Formula; Case; Method; Remark; Nuclear quadrupole coupling constant C_Q of ¹⁷O [MHz]
a-InGaZnO4 (low density, 4.75 g/cc); O atom (bonded to 1 In, 2 Ga and 1 Zn at 1.88 to 2.27 Å), defect-free, quenched sample 5; HSE06 on r²SCAN geometries; "such values missed their lab check; a learned potential made the glass"; -3.24